DFT results

1. bare CoSi2(111), ending in a Si-Co-Si trilayer, Cl atom (in Cl3Ge; bonded to Ge, and to Si of the surface) of reacted GeCl4 (split into Cl3Ge (on Co and Si) and Cl (on Co and Si)), coverage 0.91 per nm²: r2SCAN on r2SCAN+rVV10 geometries (remark: other products may be lower) initial-state Bader charge of Cl (no core hole) -0.68 e, q_Bader(Cl) with the core hole (hole charge included) -0.07 e, change in adsorbate Bader electron population from the ground state to the core-hole state (overestimates electron transfer) 0.55
2. tantalum nitride Ta₂N [P3̄1m], bound Cl–vacancy pair, with the vacancy on the Ta site,, Cl coordination: 5 Ta + 4 N: r²SCAN q_Bader(Cl) -0.77 e, V_Bader(Cl) 16.2 Å³
3. bare Rh(111), Cl atom (in AlCl2; bonded to Al, and to Rh of the surface) of reacted AlCl3 (split into AlCl2 (on Rh) and Cl (on Rh)), coverage 1.01 per nm²: r2SCAN on r2SCAN+rVV10 geometries (remark: other products may be lower) initial-state Bader charge of Cl (no core hole) -0.67 e, q_Bader(Cl) with the core hole (hole charge included) -0.09 e, change in adsorbate Bader electron population from the ground state to the core-hole state (overestimates electron transfer) 0.56
4. bare amorphous InGaZnO4, Cl atom (bonded to Si; Cl-Si 2.19 Å) of intact adsorbed Si2Cl6, coverage 0.86 per nm²: r2SCAN on r2SCAN+rVV10 geometries (remark: one small patch, and a learned potential made the glass; at best metastable, as a reacted form is lower) initial-state Bader charge of Cl (no core hole) -0.72 e, q_Bader(Cl) with the core hole (hole charge included) 0.00 e, change in adsorbate Bader electron population from the ground state to the core-hole state (overestimates electron transfer) 0.15
5. bare TiN(100) surface, Cl atom (bonded to Ti of the surface) of the adsorbed product of the step MoCl5 → MoCl4* + Cl*, coverage 0.86 × 10¹⁴ cm⁻²: r2SCAN on r2SCAN+rVV10 geometries (remark: the product may have lower forms) initial-state Bader charge of Cl (no core hole) -0.66 e, q_Bader(Cl) with the core hole (hole charge included) 0.00 e, change in adsorbate Bader electron population from the ground state to the core-hole state (overestimates electron transfer) 0.52
6. chlorinated α-Al2O3(0001), with 5.1 terminal Cl and 5.1 bridging OH per nm², surface Cl atom (bonded to Al; level with the surface's top heavy atom; one of 7 alike): r2SCAN on r2SCAN+rVV10 geometries initial-state Bader charge of Cl (no core hole) -0.80 e, q_Bader(Cl) with the core hole (hole charge included) 0.05 e
7. clean, distorted cubic TaN(100) surface, Cl atom (bonded to Si, and to Ta of the surface) of intact adsorbed SiMe3Cl, coverage 0.65 × 10¹⁴ cm⁻²: r2SCAN on r2SCAN+rVV10 geometries (remark: the thin slab distorts; the surface is metastable, as it has a lower form; at best metastable, as a reacted form is lower; the hole is probably overscreened in this small cell) q_Bader(Cl) with the core hole (hole charge included) -0.14 e, change in adsorbate Bader electron population from the ground state to the core-hole state (overestimates electron transfer) 0.46
8. bare (111)-oriented iridium surface, Cl atom (bonded to Hf) of intact adsorbed HfCl4, coverage 0.98 × 10¹⁴ cm⁻²: r2SCAN on r2SCAN+rVV10 geometries initial-state Bader charge of Cl (no core hole) -0.61 e
9. hydroxylated monoclinic ZrO₂(1̄11) surface (4.5 bridging OH/nm²), Cl atom (in C3H7Cl2Si; bonded to Si, and to Zr of the surface; Cl-Si 2.25 Å, Cl-surface Zr 2.73 Å) of reacted Si(nPr)Cl3 (split into C3H7Cl2Si (on O and Zr) and Cl (on Zr)), coverage 0.75 × 10¹⁴ cm⁻²: r2SCAN on r2SCAN+rVV10 geometries (remark: other products may be lower) initial-state Bader charge of Cl (no core hole) -0.74 e, q_Bader(Cl) with the core hole (hole charge included) -0.02 e, change in adsorbate Bader electron population from the ground state to the core-hole state (overestimates electron transfer) 0.17
10. bare (0001)-oriented ruthenium surface, Cl atom (bonded to Ti, and to 2 Ru of the surface; one of 2 alike) of intact adsorbed TiCl4, coverage 0.99 × 10¹⁴ cm⁻²: r2SCAN on r2SCAN+rVV10 geometries initial-state Bader charge of Cl (no core hole) -0.57 e, q_Bader(Cl) with the core hole (hole charge included) -0.06 e, change in adsorbate Bader electron population from the ground state to the core-hole state (overestimates electron transfer) 0.61, initial-state Cl 2p3/2 CLS range over like atoms (max − min) 0.11 eV
11. bare (110)-oriented molybdenum surface, Cl atom (in Cl3Si; bonded to Si) of the adsorbed product of the step SiCl4 → SiCl3* + Cl*, coverage 0.89 × 10¹⁴ cm⁻²: r2SCAN on r2SCAN+rVV10 geometries (remark: the product may have lower forms; a charge-transfer final state, so the main line may lie higher) q_Bader(Cl) with the core hole (hole charge included) -0.07 e, change in adsorbate Bader electron population from the ground state to the core-hole state (overestimates electron transfer) 0.71
12. H/Si(100)-(2×1) (1 ML, one H per dimer atom), Cl atom (in Cl2P; bonded to P; one of 2 alike) of reacted PCl3 (split into Cl2P (on Si) and Cl (on Si)), coverage 0.85 × 10¹⁴ cm⁻²: r2SCAN on r2SCAN+rVV10 geometries (remark: other products may be lower) initial-state Bader charge of Cl (no core hole) -0.54 e, q_Bader(Cl) with the core hole (hole charge included) 0.08 e, change in adsorbate Bader electron population from the ground state to the core-hole state (overestimates electron transfer) 0.29
13. am-HfO₂ with a surface OH concentration of 6.7 per nm², Cl atom (bonded to Ti, and to Hf of the surface) of intact adsorbed TiCl4, coverage 0.84 × 10¹⁴ cm⁻²: r2SCAN on r2SCAN+rVV10 geometries (remark: one small patch, and a learned potential made the glass; a bond of the surface opens) initial-state Bader charge of Cl (no core hole) -0.68 e, q_Bader(Cl) with the core hole (hole charge included) 0.02 e, change in adsorbate Bader electron population from the ground state to the core-hole state (overestimates electron transfer) 0.20
14. bare hexagonal La₂O₃(0001) surface, Cl atom (in Cl3Hf; bonded to Hf, and to La of the surface) of the adsorbed product of the step HfCl4 → HfCl3* + Cl*, coverage 0.83 × 10¹⁴ cm⁻²: r2SCAN on r2SCAN+rVV10 geometries (remark: the product may have lower forms; a little less sure, as it converged slowly) q_Bader(Cl) with the core hole (hole charge included) 0.04 e, change in adsorbate Bader electron population from the ground state to the core-hole state (overestimates electron transfer) 0.21
15. bare (111)-oriented aluminum surface, Cl atom (bonded to Al of the surface) of the adsorbed product of the step MoOCl4 → MoOCl3* + Cl*, coverage 0.91 × 10¹⁴ cm⁻²: r2SCAN on r2SCAN+rVV10 geometries (remark: the product may have lower forms) initial-state Bader charge of Cl (no core hole) -0.80 e, q_Bader(Cl) with the core hole (hole charge included) -0.09 e, change in adsorbate Bader electron population from the ground state to the core-hole state (overestimates electron transfer) 0.42
16. bare C54-TiSi2(001), Cl atom (bonded to Ti of the surface) of reacted SiHCl3 (split into Cl2HSi (on Si and Ti) and Cl (on Ti)), coverage 0.64 per nm²: r2SCAN on r2SCAN+rVV10 geometries (remark: the thin slab distorts; the surface is metastable, as it has a lower form; other products may be lower) initial-state Bader charge of Cl (no core hole) -0.66 e, q_Bader(Cl) with the core hole (hole charge included) -0.03 e, change in adsorbate Bader electron population from the ground state to the core-hole state (overestimates electron transfer) 0.45